Calculated properties

| Compound | Space group | System | Theory | Remark | Lowest phonon resonance frequency (sharp or broad resonance) in the scattering phase shifts [THz] |
|---|---|---|---|---|---|
| zinc-blende GaAs | F-43m | interstitial P, charge -1 | HSE06 (partly with r2SCAN force constants) + T-matrix | not checked against measurements; the defect's scattering is probably a little low; a charged defect's resonance can depend on the cell's size; from a small supercell, whose images affect the defect strongly | 1.7 |